Calculated properties

* coherent epitaxial Fe film on Pd(111): rev-vdW-DF2 (remark: the same calculation in r2SCAN+rVV10 missed its lab check on wetting) energy change per atom on transferring metal from its unstrained bulk to monolayer 1 (negative when it wets) 0.39 eV, difference in surface energy between the 1 ML-covered and clean substrate, film atoms referenced to the bulk metal 0.94 J/m2, per-atom atomization energy of the first adsorbed monolayer, to free atoms and the bare substrate 4.64 eV, energy per film atom to move the first monolayer from on top of the substrate to just below its top layer -0.71 eV
* fluorite calcium fluoride, As_Ca center: r2SCAN with HSE06 band edges (remark: an unsure finite-size correction; the host's gap may be too narrow) (+3/+1) CTL above the VBM 2.06 eV, (+3/+1) CTL below the CBM 7.38 eV, (-3/-4) CTL above the VBM 7.95 eV, (-3/-4) CTL below the CBM 1.50 eV
* amorphous phase of In-Ga-Zn-O with 1:4:1 cation stoichiometry, Ga atom (with a share of the trapped electrons; neighbours O at 1.90, 1.90 and 1.91 Å; nearest metal Ga at 2.46 Å; 1.57 Å from the defect) at an O vacancy (charge 0; the missing O was bonded to 1 In and 2 Ga; nearest metals Ga at 1.3 Å, Ga at 1.6 Å, In at 2.2 Å, In at 3.4 Å and Ga at 3.4 Å): r²SCAN (remark: such values missed their lab check; a learned potential made the glass; the sign means little, as η is near 1) ⁷¹Ga C_Q 19.1 MHz, η (EFG) 0.88
* bare W(110), reaction MoF6 → MoF5* + F* at a full inhibitor layer of acetic acid (bound by AcOH → C2H3O2* + ½ H2; 7.4 per nm²), less one molecule per cell,, 1.48 nm² cell: r2SCAN+rVV10 (remark: not checked against measurements) saddle-point energy relative to the isolated reactants -0.96 eV, shift of the transition-state energy by the inhibitor, inhibited less uninhibited surface, each at its best site 2.28 eV
* cleavage of free Zn(OH)2⁺ into Zn(OH) and OH with the charge remaining on Zn(OH): ωB97M-V//ωB97X-D3(BJ) (remark: not checked against measurements) ΔE_diss(0 K) 1.95 eV
* aqueous Ge-Si scission with OH⁻ as the etching species (Ge(SiH3)2F-SiH3 cluster for SiGe), with 3 extra explicit water molecules and 1 M etchant, via an associative route: ωB97M-V/C-PCM//B3LYP-D4 (remark: this method missed its lab check; the change with temperature is unreliable; ωB97M-V's barriers for Ge and SiGe are far above those from measured etch rates) common logarithm of the transition-state theory (TST) rate per bond per second in 1 molar etchant at 80 °C -4.8
* H-terminated Si(100)-(2×1) with one H per dimer atom, reaction Si-H* + MoCl5 → Si-MoCl4* + HCl (ligand exchange on a hydrogen-ended surface), 1.18 nm² supercell: transition-state theory on r2SCAN+rVV10 (remark: not checked against measurements) log₁₀ of the first-order rate constant for reaction from the adsorbed state, in s⁻¹, at 300 °C 6.7, log₁₀ of the first-order rate constant for reaction from the adsorbed state, in s⁻¹, at 400 °C 7.6
* the gas-phase dissociation C2H5I → CH2ICH2 + H, parent molecule: iodoethane: ωB97M-V//ωB97X-D3(BJ) (remark: not checked against measurements) BDE at 0 K 4.07 eV
* vacant Si site near the boundary between Si4O5N2 and a Si(001) substrate, Si side of interface 2, 1.8 Å in, site bound to 4 Si: HISS (remark: one site in one model; includes a wider rearrangement of the stack; not converged with the cell's size; the same calculation in HSE06 missed its lab check) U_eff (q = +1) 0.02 eV, U_eff (q = 0) 1.02 eV, U_eff (q = -1) 0.53 eV
* β-Si3N4(0001) with 6.0 NH2 and 6.0 NH per nm², then modified (NH2 replaced by Cl: 0.7 per nm²), recoil ejection of Cl from the surface, 1.50 nm² slab at 0 K, Cl launched along the outward normal from 0.48 Å below the top atom, 1 bond to substrate Si: r²SCAN bond length d_Cl–Si to the substrate before the impulse 2.10 Å, q_Bader of the kicked Cl (before the kick) -0.79 e, average QTAIM charge of the Si atoms directly bonded to it before the impulse 3.03 e
* am-HfO2 with a surface OH concentration of 6.7 per nm², Cl atom (in Cl3Si; bonded to Si; one of 3 alike) of reacted SiCl4 (split into Cl3Si (on O) and Cl (on Hf)), coverage 0.84 × 10¹⁴ cm⁻²: HSE06 ΔSCF on r2SCAN+rVV10 geometries (remark: not checked against measurements; one small patch, and a learned potential made the glass; other products may be lower) Cl 2p3/2 core-level shift (CLS) from the line of Cl bound to Si in gas-phase SiCl4 -1.61 eV
* Ruddlesden-Popper Ca2HfO4, (001) film at 0% biaxial strain, space group Pbca: LDA (remark: not checked against measurements) strain energy with respect to the stress-free structure 11.3 meV per formula unit, mean in-plane stress σ_∥ (tension positive) 0.0 GPa
* the aqueous cleavage of the Si-O bond of SiH(OSiH3)2-OSiH3 (a cluster model of hydrogen silsesquioxane) by HF, 3 further explicit waters, etchant at 1 mol/L, associative path: ωB97M-V/C-PCM//B3LYP-D4 (remark: this method missed its lab check; the change with temperature is unreliable) common logarithm of the transition-state theory (TST) rate per bond per second in 1 molar etchant at 80 °C 0.7
* Ru adatom on freestanding 1H-MoS2 (monolayer, ε = 6% biaxial tension) with one S vacancy on each side, nearest to each other: rev-vdW-DF2 on r2SCAN+rVV10 geometries (remark: the same calculation in r2SCAN+rVV10 missed its lab check) adsorption energy at the most stable site, relative to the isolated atom (positive = bound) 7.09 eV, relative energy of the permeation transition state (reference: isolated atom) -6.41 eV, most favourable site energy, adatom on the perfect sheet taken as zero -3.57 eV, transition-state energy for passing through the sheet, relative to an adatom on the pristine sheet -2.88 eV
* α-cristobalite SiO2(101) with 4.9 single silanols per nm², Al atom (in C2H7AlN; bonded to N and C, and to 2 O of the surface) of the adsorbed product of the step O-AlEt2* + NH3 → O-AlEt(NH2)* + C2H6 (earlier: AlEt3 monomer binds at O-H and loses Et as C2H6), coverage 0.61 per nm²: r2SCAN+rVV10 (remark: the product may have lower forms) aluminum–nitrogen bond length 1.85 Å, aluminum–carbon bond length 1.95 Å, shortest adsorbate–surface Al–O distance 1.73 Å, longest Al–O(surf) bond length 1.99 Å, height z (z = 0 at the top heavy atom of the adsorbate-free surface) 0.9 Å
* adsorption system of Mo(CO)6 on hydroxylated Y2O3(111) (bixbyite), 3.1 bridging OH nm^-2, adsorbed without dissociation, 0.52/nm²: HSE06-D3//r2SCAN+rVV10 (remark: not checked against measurements; a bond of the surface opens) E_ads (negative for stable adsorption) -1.78 eV
* Cu(111) with Ir on 1/4 of the lattice sites of the first layer: GGA-PBEsol (remark: the added element's arrangement is assumed) E_vac − E_F 5.24 eV
* amorphous phase of In-Ga-Zn-O with 1:1:4 cation stoichiometry, Zn atom (bonded to 4 O; 3.29 Å from the defect) at interstitial H (charge +1; as a hydroxyl; nearest metals Ga at 2.5 Å, Zn at 2.5 Å, Zn at 2.6 Å, Zn at 2.7 Å and In at 2.8 Å): HSE06 on r2SCAN geometries (remark: such values missed their lab check; a learned potential made the glass) ⁶⁷Zn NQCC (C_Q) 19.4 MHz
* product complex of the gas-phase reaction Al(CH3CH(CH3)O)(CH3)2 + HOSiH2OSiH2OH → Al(OSiH2OSiH2OH)(CH3)2 + CH3CH(CH3)OH, singlet; second reactant: a molecular model of a pair of neighbouring silanols; surface modeled: silica: PBE0-D3(BJ)//ωB97X-D3(BJ) (remark: not checked against measurements) 298 K enthalpy referenced to the isolated reactants -160.5 kJ mol⁻¹
* aqueous [BF3-OH]⁻, initial state, bond at the dash not yet attacked: ωB97M-V/SMD//B3LYP-D4 B–O(leaving group) Wiberg bond index 0.83, intrinsic atomic orbital (IAO) charge on the B center 1.08 e, intrinsic atomic orbital (IAO) charge of the departing oxygen -0.84 e, ε_HOMO -10.934 eV, lowest virtual orbital energy ε_L (possibly a diffuse state) 0.802 eV
* Ru(0001) with 4.0 F per nm² on its terrace, etch step *RuO2 + *F → RuO2F(g) (the Ru is an adatom, and takes F from the terrace), 1.01 nm² cell: r2SCAN+rVV10 (remark: not checked against measurements; a lower path may exist; a structure isn't fully relaxed; the products lie above the transition state; the saddle covers only part of the step) ΔE‡ relative to the initial state 0.29 eV
* 5-layer stack of BN in Ab Bc Ca Bc Ab stacking, stacking listed bottom to top, anions in uppercase: HSE06 on r2SCAN+rVV10 geometries (remark: not checked against measurements) vacuum-aligned VBM at K (upper-side vacuum) -6.623 eV, fraction of the VBM probability density in layer 1 from the bottom 50 %, fraction of the VBM probability density in layer 2 from the bottom 0.00 %, fraction of the VBM probability density in layer 3 from the bottom 0.00 %, fraction of the VBM probability density in layer 4 from the bottom 0.00 %, fraction of the VBM probability density in layer 5 from the bottom 50 %
* V_O–2H complex near the interface of a-Al2O3 on a-SiO2, depth in a-Al2O3 = 0.6 Å, relative to interface 1: HSE06 (remark: one site in one model; includes a wider rearrangement of the stack; not checked against measurements) energy required to remove 2 H as free atoms, with the charge staying at +1 4.26 eV, total binding energy with respect to 2 isolated H atoms (positive = stable), Fermi level at the middle of the a-Al2O3 band gap 5.68 eV
* hydroxylated α-Al2O3(0001) (15.3 bridging OH/nm²), Al atom (bonded to 3 O and Al of the surface) of the adsorbed product of the step O-H* + (O)2AlCl* → (O)3Al* + HCl (earlier: AlCl3 monomer binds at O-H and loses Cl as HCl, then the grafted group loses Cl as HCl to another O-H), coverage 0.73 × 10¹⁴ cm⁻²: r2SCAN+rVV10 (remark: the product may have lower forms) shortest adsorbate–surface Al–O distance 1.73 Å, longest Al–O(surf) bond length 1.74 Å, Al–Al(surface) bond distance 2.68 Å, height z (z = 0 at the top heavy atom of the adsorbate-free surface) -0.5 Å